{"compound": "PbSbO2I", "space_group": "Cmcm", "method": "vdW-DF-cx", "formation energy from the elements [eV/atom]": -1.17}
{"compound": "tetragonal Cd₂Ir", "space_group": "P4/mmm", "method": "r2SCAN", "formation energy from the elements [eV/atom]": -0.03}
{"compound": "Mg3V2O5", "space_group": "P21/m", "method": "r2SCAN", "formation energy from the elements [eV/atom]": -2.67}
{"compound": "rhombohedral Cd₂Mn₂KP₃", "space_group": "R3̄m", "method": "r²SCAN+rVV10", "formation energy from the elements [eV/atom]": -0.42}
{"compound": "LiMoO2", "space_group": "Fd-3m", "method": "r²SCAN+U+rVV10", "formation energy from the elements [eV/atom]": -1.99}
{"compound": "TiMoB3", "space_group": "Cmcm", "method": "r2SCAN", "formation energy from the elements [eV/atom]": -0.86}
{"compound": "cubic UTlO₃", "space_group": "Pm3̄m", "method": "r2SCAN", "formation energy from the elements [eV/atom]": -2.77}
{"compound": "monoclinic Mn₄La₆P₄O₇", "space_group": "Cm", "method": "r2SCAN", "formation energy from the elements [eV/atom]": -2.52}
{"compound": "cubic Mn₄C", "space_group": "Pm3̄m", "method": "r2SCAN", "formation energy from the elements [eV/atom]": -0.08}
{"compound": "Ti2MnCo5B2", "space_group": "P4/mbm", "method": "PBE", "formation energy from the elements [eV/atom]": -0.48}
{"compound": "rhombohedral TmB₃O₆", "space_group": "R3", "method": "PBE", "formation energy from the elements [eV/atom]": -2.64}
{"compound": "rhombohedral CuOs₂Ta₅", "space_group": "R3̄m", "method": "PBE", "formation energy from the elements [eV/atom]": -0.20}
{"compound": "orthorhombic Al₂Ni₄Zr₂ScSi₂", "space_group": "Immm", "method": "PBE", "formation energy from the elements [eV/atom]": -0.73}
{"compound": "hexagonal InZnYb", "space_group": "P6₃/mmc", "method": "r2SCAN", "formation energy from the elements [eV/atom]": -0.48}
{"compound": "trigonal Cd", "space_group": "P3̄m1", "method": "r2SCAN", "formation energy from the elements [eV/atom]": 0.04, "experimental value": "Cd (α): formation enthalpy -0.00607 eV/atom (298 K, relative to γ-Cd)"}
{"compound": "rhombohedral SrZr₄P₆O₂₄", "space_group": "R3̄", "method": "r2SCAN", "formation energy from the elements [eV/atom]": -3.03}
{"compound": "hexagonal MgEuAs₂", "space_group": "P6₃/mmc", "method": "r2SCAN", "formation energy from the elements [eV/atom]": -0.91}
{"compound": "orthorhombic MoBr₃", "space_group": "Pmmn", "method": "r²SCAN+D4", "formation energy from the elements [eV/atom]": -0.78, "experimental value": "MoBr3 (phase not stated): formation enthalpy -283.7 kJ/mol (298.15 K, equilibrium measurements)"}
{"compound": "tetragonal Pt₃Ir₅Os₄Ta₄", "space_group": "P4̄2m", "method": "PBE", "formation energy from the elements [eV/atom]": -0.52}
{"compound": "Y2Mn3Ru", "space_group": "R-3m", "method": "r2SCAN", "formation energy from the elements [eV/atom]": -0.19}
{"compound": "hexagonal Ti₂MgN", "space_group": "P6₃/mmc", "method": "r2SCAN", "formation energy from the elements [eV/atom]": -1.02}
{"compound": "rhombohedral IrBiBa₂O₆", "space_group": "R3̄", "method": "r2SCAN", "formation energy from the elements [eV/atom]": -1.90}
{"compound": "orthorhombic IrHf₂Ge", "space_group": "Amm2", "method": "PBE", "formation energy from the elements [eV/atom]": -0.79}
{"compound": "orthorhombic CdBaSiS₄", "space_group": "I222", "method": "HSEsol", "formation energy from the elements [eV/atom]": -1.28}